Calculated properties

compound & symmetry & case & functional & N(E) within ~0.4 eV of E_F [states/eV per atom] \\
\hline
Sc2AsTe & P63/mmc, no. 194 & (11-20)-oriented surface, 7.8 Å thick film & DFT-PBEsol & 0.559 \\
Ca2SrBa9 & P4/mmm, no. 123 & neutral Ca_{Ba} center (site 1 of 4), simulation box of 24 atoms & DFT-PBEsol & 1.432 \\